According to rev-vdW-DF2, dissociation of adsorbed HCOOH into adsorbed HCO and OH on Ru(101̄5) with 1.8 ethylcyclopentadienyl (EtCp) per nm² already adsorbed (surface cell area 1.69 nm²) has a r(C···O) of the scissile bond in the transition structure of 2.00 Å, an abs(ν_imag) at the TS, rigid slab of 222 cm^-1, a net QTAIM charge on the adsorbate in the transition state of -0.77 e and a ΔE_ZPE‡ for the forward reaction of -0.06 eV.
According to rev-vdW-DF2, the reaction CCCHCHO* → CHCHCC* + O* on Ir(100) has a r(C···O) of the scissile bond in the transition structure of 2.23 Å, an abs(ν_imag) at the TS, rigid slab of 191 cm^-1, a net QTAIM charge on the adsorbate in the transition state of -1.16 e and a ΔE_ZPE‡ for the forward reaction of -0.05 eV.